Calculated properties

PBEsol run on single Nb atom adsorbed at the B step edge (triangular microfacet) of Ru(0001) (remark: the same calculation in r2SCAN+rVV10 missed its lab check on metal adatoms) finished: adsorption energy at the step foot, relative to the free atom (negative = bound) = -8.168 eV
RPBE run on single Bi adatom at an A step (with a square microfacet) of Pt(111) (remark: the same calculation in r2SCAN+rVV10 missed its lab check on metal adatoms) finished: adsorption energy at the step foot, relative to the free atom (negative = bound) = -4.325 eV
PBEsol run on a single Co adatom at a B step (with a triangular microfacet) of Ag(111) (remark: the same calculation in r2SCAN+rVV10 missed its lab check on metal adatoms) finished: adsorption energy at the step foot, relative to the free atom (negative = bound) = -3.546 eV
r2SCAN+rVV10 run on single In adatom at a close-packed step of fcc Co(100) (remark: this method missed its lab check on metal adatoms) finished: adsorption energy at the step foot, relative to the free atom (negative = bound) = -3.734 eV